We ran r²SCAN on C4 O1 Ti5 [R-3m] and found that its cell volume per atom is 10.1 A^3/atom.
We ran r²SCAN on C4 Hf1 Ti3 [Cmmm] and found that its cell volume per atom is 10.8 A^3/atom.
We ran Boltzmann equation in r2SCAN+rVV10 on MgZnTeSe [R3m] and found that its relative coherence contribution to the lattice thermal conductivity at room temperature (BTE, r2SCAN) is 0.93 %, its κ_L,max/κ_L,min at room temperature (r2SCAN, BTE) is 1.10, its r2SCAN BTE phonon thermal conductivity κ_ph in the direction of poorest heat conduction at room temperature is 6.96 W/m-K, its average relative linewidth ⟨Γ/ω⟩ at room temperature from the r2SCAN phonon Boltzmann equation is 1.36 % and its average lattice thermal conductivity at room temperature (r2SCAN+rVV10) is 7.19 W/m-K.
We ran r²SCAN on As3 Ba1 [C2/m] and found that its shear elastic modulus is 23 GPa and its Young's modulus is 58 GPa.
When C3 Ta1 Ti2 [P-3m1] is calculated with r²SCAN, the cell volume per atom is 10.5 A^3/atom.
When Ga1 Nb4 Ni1 [P4/mcc] is calculated with isotropic Eliashberg theory in r2SCAN, the superconducting critical temperature T_c (isotropic Migdal–Eliashberg, r2SCAN, with any spin–orbit coupling correction) is 3.9 K.
We ran r²SCAN on Ti2InN [P63/mmc] and found that its ω_log (r2SCAN) is 27.7 meV, its London magnetic penetration depth of the defect-free crystal from r2SCAN is 70 nm, its intrinsic coherence length ξ_0 from r²SCAN is 309 nm, its Fermi-surface variation of the superconducting energy gap Δ calculated with r2SCAN is 118 % and its r2SCAN-calculated λ × mean-squared phonon energy is 542 meV².
When a (20-1)-oriented Pd2 Th5 surface [C2/c] is calculated with r²SCAN, the work function φ is 3.40 eV.
When Mg2 Pd3 Y3 [P63/mcm] is calculated with r²SCAN, the ρ_calc is 6.07 g/cm³, the energy above the convex hull of competing phases is 19 meV per atom, the cohesive energy per atom is 4.24 eV atom⁻¹ and the DOS(E_F) is 0.70 per eV per atom.
We ran r²SCAN on In3GaN4 [Cm] and found that its minimum frequency of the Γ-point optical and cell-doubling zone-boundary phonons (r2SCAN) is 66 cm^-1.
When Au2 In1 Sc1 [Fm-3m] is calculated with linear response in r2SCAN, the electron-phonon coupling constant λ is 0.67.
When kesterite-type Cu2ZnSnSe4 is calculated with HSE06, the HSE06 Fermi surface complexity factor for electrons is 0.9, the HSE06 conduction-band effective mass in the light-mass direction is 0.11 m₀, the effective mass m* of electrons along the axis of largest mass from the HSE06 hybrid functional is 0.12 m₀, the minimum same-k energy spacing from the lowest conduction band to the next near the conduction band minimum in HSE06 is 1.75 eV, the assured electron complexity factor (HSE06) is 0.9 and the assured conduction-band density of states effective mass at the HSE06 level is 0.10 m₀.
We ran AMSET without the carriers' screening of phonons (r2SCAN's bands fitted to HSE06's, with spin-orbit coupling) on B1 Ca1 O4 Y1 [Pnma] and found that its AMSET electron drift mobility at T = 900 K is 4 cm2/V·s, its n-type PF_max at 900 K calculated with AMSET is 1.5 μW/(cm K²), its thermoelectric power from AMSET for 10¹⁹ electrons/cm³ at 900 K is -354 μV/K, its ZT at optimal n-type doping (T = 900 K, assumed κ_L) is 0.12, its AMSET electron mobility along the second-best axis at 900 K is 3 cm2/V·s and its electron POP scattering rate at 900 K (undoped crystal) is 708.9 per ps.
When Ge2 Te3 [C2/m] is calculated with HSE06, the theoretical energy gap is 1.63 eV.
When the (102) surface of Y5Ag2Bi [I4/mcm] is calculated with r²SCAN, the surface formation energy is 1.04 J/m^2.
When Co3 F6 O6 Sb4 [R3] is calculated with r2SCAN+U+rVV10, the ρ_calc is 5.41 g/cm³ and the energy above the convex hull of competing phases is -8 meV per atom.
We ran Ziman's formula (on r2SCAN's electron-phonon coupling, with PBEsol's spin-orbit correction) on Au1 Sb1 [Fm-3m] and found that its d ln ρ_e-ph/dT at room temperature (r2SCAN, SOC-corrected where applicable) is 0.341 % per K.
We ran r2SCAN+rVV10 on chalcopyrite ZnSnAs2 [I-42d] and found that its lattice thermal conductivity along the most conductive direction at room temperature (BTE, r2SCAN) is 18.68 W/m-K and its κ_L enhancement of the isotopically pure crystal over natural abundance at room temperature in r2SCAN with van der Waals interactions is 2.7 %.
When Ga7 Pd1 Pr2 [P-4m2] is calculated with r²SCAN, the E_f is -0.64 eV atom⁻¹.
We ran PBEsol on Ce1 Ni1 Tl1 [P-62m] and found that its cell volume per atom is 20.5 A^3/atom.
When Co1 Cu2 O5 Si1 [C2/m] is calculated with r2SCAN+U, the max. atomic moment is 2.60 μB, the μ_0M is 0.00 T and the magnetic energy difference ΔE = E_other − E_FM (lowest-energy other order) is -10 meV per magnetic atom.
We ran r2SCAN+rVV10 on In1 Sb3 Te6 [P21/m] and found that its ρ_calc is 6.20 g/cm³, its energy above the convex hull of competing phases is 21 meV per atom and its cohesive energy per atom is 2.79 eV atom⁻¹.
We ran Boltzmann equation in r2SCAN+rVV10 on Cd4 Hg1 Te5 [R3m] and found that its relative coherence contribution to the lattice thermal conductivity at room temperature (BTE, r2SCAN) is 8.00 %, its κ_L,max/κ_L,min at room temperature (r2SCAN, BTE) is 1.48, its r2SCAN BTE phonon thermal conductivity κ_ph in the direction of poorest heat conduction at room temperature is 0.99 W/m-K, its average relative linewidth ⟨Γ/ω⟩ at room temperature from the r2SCAN phonon Boltzmann equation is 4.70 % and its isotropic average of the lattice thermal conductivity tensor at room temperature (Boltzmann transport, r2SCAN meta-GGA) is 1.30 W/m-K.
We ran HSE06 on Cd1 Mg1 Se2 [P-4m2] and found that its theoretical energy gap is 2.44 eV.